First-principles data

| compound | space group | system | functional | remark | result |
|---|---|---|---|---|---|
| RbClF | I4/mmm, tetragonal | - | hybrid DFT (HSE06) | doubtful: two programs disagree under PBEsol | lattice parameter c 19.11 Å |
| BaAgGe3 | Fmm2, orthorhombic | - | DFT (r2SCAN) | - | lattice parameter c 10.55 Å; theoretical density 6.676 g/cm³; average nearest-neighbor distance ⟨d_NN⟩ 2.823 Å; mean nearest-neighbour (NN) distance of silver for a coordination number of 5 2.654 Å |
| ZrSiC2 | P6_3mc, hexagonal | - | DFT (r2SCAN) | doubtful: two programs disagree under PBEsol | lattice parameter c 10.86 Å |
| Y6MoO12 | R-3, rhombohedral | -1.5% axial strain in the [11-20] direction | DFT (r2SCAN) | - | lattice parameter c 9.357 Å; theoretical density 5.357 g/cm³; average nearest-neighbor distance ⟨d_NN⟩ 2.088 Å; d_min(O–first shell) 1.922 Å; longest O–neighbour distance in the first coordination sphere 2.293 Å; strain averaged over the two transverse directions 0.486 % |
| B5N4As | Imm2, orthorhombic | - | DFT (r2SCAN) | - | lattice parameter c 3.842 Å; theoretical density 4.245 g/cm³; average nearest-neighbor distance ⟨d_NN⟩ 1.618 Å |
| CNH6F | R3m | - | r2SCAN+D3(BJ) | doubtful | lattice parameter c 13.03 Å |
| La3Zn2Ga | P4/mmm | -0.75% biaxial strain in the (100) plane | DFT (r2SCAN) | - | lattice parameter c 11.35 Å; theoretical density 6.458 g/cm³; average nearest-neighbor distance ⟨d_NN⟩ 3.237 Å; d_min(La–first shell) 3.224 Å; longest La–neighbour distance in the first coordination sphere 3.279 Å; out-of-plane strain normal to (100) 0.870 % |
| ZnN6 | C2, monoclinic | +1% axial strain in the [100] direction | DFT (r2SCAN) | doubtful: two programs disagree under PBEsol | lattice parameter c 7.141 Å; d_min(N–first shell) 1.133 Å |